DFT results

formula & space group & case & theory & surface energy [J/m2] \\
\hline
Ta5Cu4Ge4(101) & #87 & 3.4 Å film & PET-OMat-S (machine-learned potential) & 1.95 \\
RuCoNi2(11-20) & #166 & 3.8 Å film & PBEsol & 2.79 \\